Crystal  Space group  System  Theory  Remark  Formation energy [eV per atom]
CoMn  R-3m  -  SevenNet-0 (machine-learned potential)  not the ground state  0.00
AsBiPbS<sub>5</sub>  P-1  -  GGA-PBEsol  -  -0.26
La<sub>5</sub>Sb<sub>8</sub>Y<sub>3</sub>  R-3m  -  vdW-DF3-opt1  -  -1.26
Co<sub>3</sub>Lu<sub>2</sub>NiSi<sub>4</sub>  Ibam  Ibam ordered phase, 50% dissimilar pairs  HSE06 hybrid DFT  doubtful: it includes the strain energy of another functional's geometry  -0.69
La4SiGe3  Cm  -  r2SCAN+D3(BJ)+SOC  doubtful: it includes the strain energy of another functional's geometry  -0.91
Al<sub>6</sub>CoNiPt<sub>2</sub>  P3m1  -  MACE-MPA-0 (machine-learned potential)  -  -0.75
Pb<sub>5</sub>S<sub>6</sub>  C2/m  -  r2SCAN meta-GGA  -  -0.50
Au<sub>12</sub>SnZn<sub>3</sub>  P4/mmm  -  r2SCAN meta-GGA  doubtful: it includes the strain energy of another functional's geometry  -0.07
CuSe<sub>6</sub>Y<sub>3</sub>  P-1  -  GGA-PBEsol  -  -1.35
monoclinic Ni<sub>3</sub>Ta  -  -  GGA-PBEsol  -  -0.38
C<sub>12</sub>H<sub>10</sub>Cl<sub>2</sub>HgN<sub>2</sub>O<sub>4</sub>  P-1  -  r2SCAN+D3(BJ)  -  -0.40
V5Ru4Ni  P4/mmm  -  r2SCAN meta-GGA  -  -0.24
chlorothiazide (C<sub>7</sub>H<sub>6</sub>ClN<sub>3</sub>O<sub>4</sub>S<sub>2</sub>)  P1  -  rVV10  doubtful: the cell isn't fully relaxed  -0.35
MnNi<sub>2</sub>Zn  R-3m  -  MACE-MPA-0 (machine-learned potential)  not the ground state  -0.19
Au<sub>8</sub>Bi<sub>2</sub>Sb  C2/m  -  PET-MAD-S 1.6 (machine-learned potential)  -  0.08
Zr2PtS6  P-3m1  -  DFT-LDA  doubtful: it includes the strain energy of another functional's geometry  -1.30
In2AlGaP2As2  Ima2  -  WC  doubtful: it includes the strain energy of another functional's geometry  -0.30
As<sub>2</sub>Cu<sub>2</sub>Sn  I-42d  -  r2SCAN meta-GGA  -  0.10
AlAuF<sub>6</sub>  R-3  -  WC  doubtful: it includes the strain energy of another functional's geometry  -2.03
CoNi<sub>2</sub>Ta  P4/mmm  -  SevenNet-l3i5 (machine-learned potential)  -  -0.29
ZnScAlSe2Te2  C2, monoclinic  -  r2SCAN meta-GGA  -  -0.95
In<sub>2</sub>P<sub>4</sub>Pb<sub>3</sub>Zn<sub>2</sub>  P-3m1  -  GGA-PBEsol  -  -0.06
FeSbSc  P6<sub>3</sub>mc  -  GGA-PBEsol  -  -0.49
Ag<sub>4</sub>Ca<sub>2</sub>Ge<sub>3</sub>Sc  P-4m2  -  GGA-PBEsol  -  -0.37